* alpha-GaN, manganese–magnesium defect pair (Mn_Ga–Mg_Ga), charge +1, spin 1, about Cs symmetry, nucleus: Ga with 4 N at 1.93 to 2.02 Å, 3.2 Å from the atom with the most spin, mean of 2 alike: HSE06 (remark: the isotropic part lacks core polarization) principal ⁶⁹Ga hyperfine value (smallest in size) 25.3 MHz, principal ⁶⁹Ga hyperfine value (middle in size) 25.5 MHz, principal ⁶⁹Ga hyperfine value (largest in size) 31.4 MHz